Simulation summary

A (101̄0)-oriented surface of AuCoCu₄Sn₆ (#164) (3.5 Å film) was studied in HISS, where its work function equals 4.6 eV.

The (110) surface of Hf3Ru2Ir (P4/mmm) (9.2 Å film) was studied in r2SCAN+SOC, where its work function equals 4.4 eV.

A (110)-oriented surface of C₂HfTa (#129) (11.3 Å film) was studied in r²SCAN, where its work function equals 3.4 eV.

Within PBEsol, a (101̄0)-oriented surface of MgSr₅ (#155) (4.0 Å film) is found to have a work function of 2.6 eV.